Computed values

a free-standing (100) slab of nonpolar orthorhombic (Pbcn) HfO₂ with 6 cation layers (planes indexed using lattice constants 4.9, 5.7, 5.2 Å, after adsorption of 1 HF on each face of the 30 Å² cell) was studied in r²SCAN+rVV10 (remark: not checked against measurements), where its average cation Bader charge in cation layer 1 from the surface (averaged over both surfaces) equals 2.63 e, its average cation Bader charge in cation layer 2 from the surface (averaged over both surfaces) equals 2.66 e and its average cation Bader charge in cation layer 3 from the surface (averaged over both surfaces) equals 2.67 e. Within r²SCAN+rVV10, a free-standing (110) slab of nonpolar orthorhombic (Pbcn) Hf₀.₅Zr₀.₅O₂ with 6 cation layers (Miller indices referred to a 5.0 × 5.7 × 5.2 Å cell, alternating Hf and Zr planes, clean surface) (remark: not checked against measurements) is found to have an average cation Bader charge in cation layer 1 from the surface (averaged over both surfaces) of 2.63 e, an average cation Bader charge in cation layer 2 from the surface (averaged over both surfaces) of 2.68 e and an average cation Bader charge in cation layer 3 from the surface (averaged over both surfaces) of 2.68 e. an isolated slab with 8 metal-atom layers built from bulk P21/c ZrO₂ in the (1̄01) orientation (clean film held at -1.5% biaxial lattice strain) was studied in r²SCAN+rVV10 (remark: not checked against measurements), where its average cation Bader charge in cation layer 1 from the surface (averaged over both surfaces) equals 2.61 e, its average cation Bader charge in cation layer 2 from the surface (averaged over both surfaces) equals 2.67 e, its average cation Bader charge in cation layer 3 from the surface (averaged over both surfaces) equals 2.67 e and its average cation Bader charge in cation layer 4 from the surface (averaged over both surfaces) equals 2.67 e.